Computed values

an isolated pair of neutral Ne and Ir atoms, lowest electronic state found, the interaction energy over the bare nuclei's repulsion by scalar-relativistic r²SCAN (remark: not checked against measurements; lacks spin-orbit coupling, which matters here) => screening function at r = 2.6 Å 1.98e-05, screening function at r = 2.8 Å 8.11e-06
Cl–Mo pair (neutral atoms, isolated), pair potential normalized to the Coulomb repulsion of the bare nuclei, lowest electronic state obtained by scalar-relativistic r²SCAN (remark: not checked against measurements) => screening function at r = 0.6 Å 0.0442, screening function at r = 0.7 Å 0.0317, screening function at r = 0.8 Å 0.0228, screening function at r = 0.9 Å 0.0161, screening function at r = 1 Å 0.0112, screening function at r = 1.1 Å 0.00794